Calculated properties

Compound & Symmetry & Case & Method & Remark & Result & experiment \\
\hline
Hf3Ni3Ge2Si & P-62m & ε_biax = +3.6% in the (10-10) plane & hybrid DFT (HSE06) & - & electronic density of states near the Fermi level (within about 0.2 eV) 0.236 states/eV per atom & - \\
intermetallic VRh & Pmma & in the NbRh lattice & DFT (LDA) & - & electronic density of states near the Fermi level (within about 0.2 eV) 1.724 states/eV per atom; average Fermi velocity 2.433 10⁵ m/s; largest single-site spin moment (m_max) 0.003 Bohr magnetons & - \\
intermetallic Ta2VW3 & P4/mmm & - & DFT (r2SCAN) & - & electronic density of states near the Fermi level (within about 0.2 eV) 0.783 states/eV per atom & - \\
Hf5C4N & R-3m & - & hybrid DFT (HSE06) & - & electronic density of states near the Fermi level (within about 0.2 eV) 0.118 states/eV per atom & - \\
intermetallic VAg3 & I4/mmm & - & DFT (LDA) & not the ground state & electronic density of states near the Fermi level (within about 0.2 eV) 1.186 states/eV per atom; average Fermi velocity 1.909 10⁵ m/s; spin polarisation near the Fermi level 56.73 %; largest single-site spin moment (m_max) 2.103 Bohr magnetons; magnetocrystalline anisotropy energy (positive for an easy axis) 0.031 meV atom⁻¹; Ku 0.321 MJ/m³ & - \\
intermetallic Au3Sn & Fm-3m & - & WC & - & electronic density of states near the Fermi level (within about 0.2 eV) 0.191 states/eV per atom & - \\
Co2PtNi2Al5 & P4mm & - & WC & - & electronic density of states near the Fermi level (within about 0.2 eV) 0.511 states/eV per atom & - \\
ZrNi4Sb (zirconium nickel antimonide) & F-43m & - & HSE03 & - & electronic density of states near the Fermi level (within about 0.2 eV) 0.133 states/eV per atom; spin polarisation near the Fermi level -2.17 %; largest single-site spin moment (m_max) 0.459 Bohr magnetons & - \\
Pt2CuSi (platinum copper silicide) & Fmmm & - & DFT (r2SCAN) & - & electronic density of states near the Fermi level (within about 0.2 eV) 0.258 states/eV per atom & - \\
SnCd4S2Te3 & I4mm & - & DFT-PBEsol & - & electronic density of states near the Fermi level (within about 0.2 eV) 0.218 states/eV per atom & - \\
In2NiAu3Sn3 & P3m1 & - & DFT (r2SCAN) & - & electronic density of states near the Fermi level (within about 0.2 eV) 0.441 states/eV per atom & - \\
intermetallic TaCo4Au & F-43m & FM & WC & - & electronic density of states near the Fermi level (within about 0.2 eV) 1.455 states/eV per atom; spin polarisation near the Fermi level -59.44 %; largest single-site spin moment (m_max) 0.800 Bohr magnetons & - \\
intermetallic V3Mo2Cr4 & P-3m1 & - & DFT (LDA) & - & electronic density of states near the Fermi level (within about 0.2 eV) 0.578 states/eV per atom & - \\
Ga4As3N & Pm-3m & - & DFT (r2SCAN) & doubtful & electronic density of states near the Fermi level (within about 0.2 eV) 0.452 states/eV per atom & - \\
Hf3FeIr2 & P4/mmm & +1.2% biaxial strain in the (001) plane & DFT (r2SCAN) & doubtful & electronic density of states near the Fermi level (within about 0.2 eV) 0.591 states/eV per atom & - \\
MnTe2 & R-3m & -0.8% biaxial strain in the (0001) plane & DFT (LDA) & - & electronic density of states near the Fermi level (within about 0.2 eV) 0.749 states/eV per atom; spin polarisation near the Fermi level -17.10 %; largest single-site spin moment (m_max) 3.062 Bohr magnetons & unstrained MnTe2 (cubic, Pa-3): ordered moment = 5 μB (for Mn, 4.2 K) \\
CaCu6Ge2 (calcium copper germanide) & P4/mmm & - & DFT-PBEsol & - & electronic density of states near the Fermi level (within about 0.2 eV) 0.286 states/eV per atom & - \\
Ti6Si2BC & C2/m & - & DFT-PBEsol & - & electronic density of states near the Fermi level (within about 0.2 eV) 0.659 states/eV per atom & - \\
GeSeTe & - & nanosheet, biaxial in-plane strain ε = +1% & hybrid DFT (HSE06) & - & electronic density of states near the Fermi level (within about 0.2 eV) 0.322 states/eV per atom; strain energy 0.778 meV atom⁻¹; average in-plane stress σ2D (+ tensile, − compressive) 0.599 N/m & - \\
ZrAgZn & P-62m & +3.6% shear strain between [0001] and [1-100] & DFT-PBEsol & - & electronic density of states near the Fermi level (within about 0.2 eV) 0.803 states/eV per atom; strain energy 3.071 meV atom⁻¹; shearing stress (τ) 1.640 GPa & - \\
Hf2InTe4 & P2/m & +3% uniaxial strain along [010] & SCAN+rVV10 & - & electronic density of states near the Fermi level (within about 0.2 eV) 0.416 states/eV per atom & - \\
zeta′-Au5Sn & - & - & hybrid DFT (HSE06) & doubtful: the k-mesh, or the interpolation on it, may be too coarse & electronic density of states near the Fermi level (within about 0.2 eV) 0.215 states/eV per atom & - \\
intermetallic WNi7 & Fm-3m & - & DFT (LDA) & - & electronic density of states near the Fermi level (within about 0.2 eV) 1.100 states/eV per atom; largest single-site spin moment (m_max) 0.000 Bohr magnetons & - \\
intermetallic MgPd3 & Pmmn & - & vdW-DF3-opt1 & - & electronic density of states near the Fermi level (within about 0.2 eV) 0.752 states/eV per atom & - \\